[SCAN] tetragonal LaCo2BP (I4mm): density of states within about 0.4 eV of the Fermi level = 0.543 states/eV per atom
[PBEsol] MgHg2Zn2Te5 (R3m): lowest optical phonon at the zone centre (negative if imaginary) = 17.47 cm⁻¹
[HSE06] orthorhombic TiNb5 (Cmmm), (100) facet, 4.6 Å slab: density of states within about 0.2 eV of the Fermi level = 1.062 states/eV per atom
[PBEsol] RhAsTe (P21/c): elastic Debye temperature = 347.2 K